We ran DFT (r2SCAN) on a Ga atom (bonded to 4 O; 3.00 Å from the defect) at interstitial H (charge -1; as H on metal; nearest metals In at 1.7 Å, Zn at 2.3 Å, Ga at 3.0 Å, In at 3.4 Å and In at 3.4 Å) in amorphous phase of In-Ga-Zn-O with 2:1:1 cation stoichiometry (remark: not checked against measurements; a learned potential made the glass; usually not the lowest form at this charge; without the cell's charged background, about 0.2 eV higher per unit of positive charge; with the core hole its sign may differ) and found that its Ga 1s BE shift (initial state only) vs. mean Ga BE of the defect-free film is -0.17 eV and its Ga 1s binding energy shift in the initial-state approximation, relative to the same atom without the defect is -0.03 eV.

When a Ga atom (bonded to 4 O; to 5 O without the defect; 3.92 Å from the defect) at interstitial H (charge +1; as a hydroxyl; nearest metals Zn at 2.2 Å, Zn at 2.4 Å, In at 2.5 Å, Ga at 2.7 Å and Ga at 2.8 Å) in amorphous InGaZnO4 is calculated with DFT (r2SCAN) (remark: not checked against measurements; a learned potential made the glass; without the cell's charged background, about 0.2 eV higher per unit of positive charge; with the core hole its sign may differ), the Ga 1s BE shift (initial state only) vs. mean Ga BE of the defect-free film is 0.48 eV and the Ga 1s binding energy shift in the initial-state approximation, relative to the same atom without the defect is 0.36 eV.

We ran DFT (r2SCAN) on a Ga atom (bonded to 4 O; 2.35 Å from the defect) at interstitial H (charge -1; as H on metal; nearest metals In at 1.8 Å, Ga at 2.4 Å, Zn at 2.6 Å, Zn at 2.7 Å and Ga at 3.3 Å) in amorphous phase of In-Ga-Zn-O with 1:1:4 cation stoichiometry (remark: not checked against measurements; a learned potential made the glass; usually not the lowest form at this charge; without the cell's charged background, about 0.2 eV higher per unit of positive charge; with the core hole its sign may differ) and found that its Ga 1s BE shift (initial state only) vs. mean Ga BE of the defect-free film is 0.44 eV and its Ga 1s binding energy shift in the initial-state approximation, relative to the same atom without the defect is -0.32 eV.

When a Ga atom (bonded to 5 O; to 4 O without the defect; 2.72 Å from the defect) at interstitial H (charge -1; as a hydroxyl; nearest metals Ga at 2.4 Å, Ga at 2.6 Å, Ga at 2.7 Å, Ga at 2.8 Å and Ga at 2.9 Å) in amorphous Ga2O3 is calculated with DFT (r2SCAN) (remark: not checked against measurements; a learned potential made the glass; metals trap two of the electrons, and in HSE06 such forms are almost never as stable as charge +1; includes a lasting rearrangement of the glass; without the cell's charged background, about 0.2 eV higher per unit of positive charge; with the core hole its sign may differ), the Ga 1s BE shift (initial state only) vs. mean Ga BE of the defect-free film is -0.07 eV and the Ga 1s binding energy shift in the initial-state approximation, relative to the same atom without the defect is -0.28 eV.

We ran DFT (r2SCAN) on a Ga atom (with a share of the trapped electrons; neighbours O at 1.87, 1.98 and 1.99 Å; nearest metal Ga at 2.53 Å; 1.4 Å from the defect) at an O vacancy (charge 0; the missing O was bonded to 3 Ga; nearest metals Ga at 1.4 Å, Ga at 1.6 Å, Ga at 3.3 Å, Zn at 3.3 Å and Zn at 3.3 Å) in amorphous In-Ga-Zn oxide (In:Ga:Zn = 1:3:2) (remark: not checked against measurements; a learned potential made the glass; with the core hole its sign may differ) and found that its Ga 1s BE shift (initial state only) vs. mean Ga BE of the defect-free film is 0.13 eV and its Ga 1s binding energy shift in the initial-state approximation, relative to the same atom without the defect is -0.20 eV.

When a Ga atom (bonded to 5 O; 2.55 Å from the defect) at an O vacancy holding two H (charge +2; as one H on metal and a hydroxyl; the missing O was bonded to 3 Ga; nearest metals Ga at 1.8 Å, Ga at 2.4 Å, Ga at 2.8 Å, Ga at 2.9 Å and Ga at 3.1 Å) in amorphous In-Ga-Zn oxide (In:Ga:Zn = 1:4:1) is calculated with DFT (r2SCAN) (remark: not checked against measurements; a learned potential made the glass; without the cell's charged background, about 0.2 eV higher per unit of positive charge; with the core hole its sign may differ), the Ga 1s BE shift (initial state only) vs. mean Ga BE of the defect-free film is 0.23 eV and the Ga 1s binding energy shift in the initial-state approximation, relative to the same atom without the defect is 0.07 eV.

We ran DFT (r2SCAN) on a Ga atom (bonded to 5 O; 2.67 Å from the defect) at an O vacancy holding one H (charge +1; as H on metal; the missing O was bonded to 1 In and 2 Ga; nearest metals Ga at 2.1 Å, In at 2.3 Å, Ga at 2.7 Å, Ga at 3.3 Å and In at 3.5 Å) in amorphous In-Ga-O with In:Ga = 3:1 (remark: not checked against measurements; a learned potential made the glass; without the cell's charged background, about 0.2 eV higher per unit of positive charge; with the core hole its sign may differ) and found that its Ga 1s BE shift (initial state only) vs. mean Ga BE of the defect-free film is -0.10 eV and its Ga 1s binding energy shift in the initial-state approximation, relative to the same atom without the defect is 0.22 eV.

We ran DFT (r2SCAN) on a Ga atom (bonded to 4 O; 3.83 Å from the defect) at an O vacancy holding one H (charge -1; as H on metal; the missing O was bonded to 2 Ga and 1 Zn; nearest metals Ga at 1.2 Å, Ga at 1.8 Å, Zn at 2.5 Å, Ga at 3.3 Å and Ga at 3.3 Å) in amorphous Ga-Zn-O with Ga:Zn = 5:1 (remark: not checked against measurements; a learned potential made the glass; metals trap two of the electrons, and in HSE06 such forms are almost never as stable as charge +1; without the cell's charged background, about 0.2 eV higher per unit of positive charge; with the core hole its sign may differ) and found that its Ga 1s BE shift (initial state only) vs. mean Ga BE of the defect-free film is 0.16 eV and its Ga 1s binding energy shift in the initial-state approximation, relative to the same atom without the defect is 0.01 eV.

We ran DFT (r2SCAN) on a Ga atom (bonded to 4 O; 3.96 Å from the defect) at interstitial H (charge +1; as a hydroxyl; nearest metals Ga at 2.4 Å, Zn at 2.5 Å, Ga at 2.7 Å, Ga at 2.8 Å and Zn at 2.8 Å) in amorphous Ga-Zn-O with Ga:Zn = 2:1 (remark: not checked against measurements; a learned potential made the glass; without the cell's charged background, about 0.2 eV higher per unit of positive charge; with the core hole its sign may differ) and found that its Ga 1s BE shift (initial state only) vs. mean Ga BE of the defect-free film is 0.28 eV and its Ga 1s binding energy shift in the initial-state approximation, relative to the same atom without the defect is 0.13 eV.

We ran DFT (r2SCAN) on a Ga atom (neighbours O at 1.88, 1.90, 1.93 and 2.03 Å; H at 1.66 Å; nearest metal Zn at 2.89 Å; 1.66 Å from the defect) at an O vacancy holding two H (charge 0; as two H on metals; the missing O was bonded to 3 In and 1 Ga; nearest metals Ga at 1.8 Å, In at 2.3 Å, In at 2.7 Å, In at 2.7 Å and In at 3.4 Å) in amorphous phase of In-Ga-Zn-O with 3:1:1 cation stoichiometry (remark: not checked against measurements; a learned potential made the glass; with the core hole its sign may differ) and found that its Ga 1s BE shift (initial state only) vs. mean Ga BE of the defect-free film is 0.06 eV and its Ga 1s binding energy shift in the initial-state approximation, relative to the same atom without the defect is -0.01 eV.

When a Ga atom (neighbours O at 1.81, 1.81 and 1.91 Å; H at 1.60 Å; nearest metal Zn at 2.72 Å; 1.6 Å from the defect) at an O vacancy holding two H (charge 0; as two H on metals; the missing O was bonded to 1 In, 2 Ga and 1 Zn; nearest metals Ga at 1.8 Å, Ga at 2.1 Å, In at 2.1 Å, Zn at 2.6 Å and Zn at 3.6 Å) in amorphous phase of In-Ga-Zn-O with 1:2:1 cation stoichiometry is calculated with DFT (r2SCAN) (remark: not checked against measurements; a learned potential made the glass; with the core hole its sign may differ), the Ga 1s BE shift (initial state only) vs. mean Ga BE of the defect-free film is 0.21 eV and the Ga 1s binding energy shift in the initial-state approximation, relative to the same atom without the defect is 0.28 eV.

When a Ga atom (bonded to 5 O; 3.84 Å from the defect) at interstitial H (charge -1; as H on metal; nearest metals In at 1.9 Å, In at 1.9 Å, Ga at 2.7 Å, Ga at 2.8 Å and Ga at 3.3 Å) in amorphous In-Ga oxide (In:Ga = 1:2) is calculated with DFT (r2SCAN) (remark: not checked against measurements; a learned potential made the glass; usually not the lowest form at this charge; without the cell's charged background, about 0.2 eV higher per unit of positive charge; with the core hole its sign may differ), the Ga 1s BE shift (initial state only) vs. mean Ga BE of the defect-free film is -0.31 eV and the Ga 1s binding energy shift in the initial-state approximation, relative to the same atom without the defect is -0.07 eV.